Simulation summary

According to PBE+rVV10L, the (001) face of LaB12 (lanthanum dodecaboride) in Fm-3m, no. 225 (7.6 Å film) has an electronic density of states near the Fermi level (within about 0.2 eV) of 0.418 states/eV per atom.
According to SevenNet-0+D3(BJ) (machine-learned potential), Mg3Zn2O5 in Immm, no. 71 has an E_form of -2.3 eV/atom.